r²SCAN+rVV10 on rescaled PBEsol geometries predicts that a foreign Sn atom on the (111) crystal face of cobalt metal (Co) in Fm-3m (Sn dopant occupying a step-edge Co lattice site, one dopant per 7.3 Å step length, non-reconstructed (332) vicinal slab, 11.3 Å terraces, close-packed B-step with a triangular microfacet) has a magnetic moment of Sn of 0.1 μB.